Os-Ga compound Os4Ga in I4/m / WC (remark: doubtful: it includes the strain energy of another functional's geometry) / ΔHf 0.24 eV atom⁻¹
Nb4C2SiGe in P-6m2, P substituting for C, 1 in 8 / vdW-DF / near-Fermi-level density of states (DOS, window half-width ≈ 0.4 eV) 0.394 states/eV per atom
La-Ru-Zn compound La2RuZn3 in R-3m, neutral zinc antisite on the lanthanum site (Zn_La), 24-atom host supercell, chemical potentials taken from the elemental phases / HSE06 hybrid DFT (remark: doubtful: it includes the strain energy of another functional's geometry) / E_form 0.30 eV
Sc4SnBiN2 (scandium tin bismuth nitride) in P-6m2, neutral scandium antisite on the bismuth site (Sc_Bi), calculated in a cell of 32 atoms / r2SCAN meta-GGA / average outward displacement of the defect's nearest neighbors 0.010 Å / max. displacement of host atoms 0.085 Å
S5 Sc5 Si1 in C2/m / r2SCAN meta-GGA / a-axis length 11.77 Å / b-axis length 5.247 Å / cell parameter along the c axis 7.424 Å
BaI4 in P-1, (100) surface, 11.5 Å film / DFT-LDA / CBM depth below vacuum 4.70 eV
Ta-Ir-Co compound Ta4IrCo in P4/mcc, (101) surface plane, t_film = 7.8 Å / DFT-LDA / work function φ 4.10 eV
spinel dimagnesium silicate, cobalt substituting for magnesium (Co_Mg), substituted fraction x = 1/16 / PBEsol+SOC / calculated largest energy gap near the Fermi level 1.635 eV / calculated highest occupied to lowest unoccupied eigenvalue gap 0.036 eV; vs experiment: undoped Mg2SiO4 (forsterite, Pnma): band gap 8.7 eV (300 K, normal-incidence specular reflectance)
NaAlSn2O6 in R3 / GGA-PBEsol / ΔHf -2.08 eV atom⁻¹
Zr-Ti-Mo-Zn compound ZrTi2MoZn2 in Cmmm / GGA-PBEsol / ΔHf -0.18 eV atom⁻¹
Sc-Ru-Sn compound ScRu4Sn6 in I-42m, (001) surface plane, t_film = 4.9 Å / HSE06 hybrid DFT (remark: doubtful) / near-Fermi-level density of states (DOS, window half-width ≈ 0.2 eV) 0.631 states/eV per atom
Zr-Zn-In compound Zr2ZnIn in I4/mmm, (100) surface plane, t_film = 4.3 Å / PET-OMat-S (machine-learned potential) / surface energy γ 1.25 J/m^2
ordered In0.5Al0.5Se(11-20) surface in R3m, t_film = 7.4 Å / HISS / ionization energy 5.97 eV
CeIrSb in Pnma, (010) surface, 4.5 Å film / PET-OMat-S (machine-learned potential) / surface energy γ 0.57 J/m^2
Na4SnSe4 (sodium tin selenide) in P-421c, (001) surface plane, t_film = 7.3 Å / r2SCAN meta-GGA / surface energy γ 0.36 J/m^2
Ti-Cu-Pt compound Ti2CuPt2 in Fmm2 / GGA-PBEsol / near-Fermi-level density of states (DOS, window half-width ≈ 0.4 eV) 0.890 states/eV per atom